Calculated properties

1. β-Si<sub>3</sub>N<sub>4</sub>(0001) with surface group densities of 6.0 nm⁻² for NH<sub>2</sub> and 6.0 nm⁻² for NH, etch step (*N)2(*NH)SnF + HF(g) + H2O(g) → (*N)2SnF2···*NH2 + H2O(g) (HF adding across the Sn-N back bond (to *NH), with H2O as the proton's relay; Sn in place of the reacting Si atom), A<sub>cell</sub> = 1.50 nm²: r2SCAN+rVV10 (remark: this method missed its lab check on barriers; a lower path may exist) intrinsic activation barrier (referenced to the adsorbed reactants) 0.86 eV, relative TS energy (separated reactants = 0) -0.51 eV, reverse barrier from the adsorbed products 1.30 eV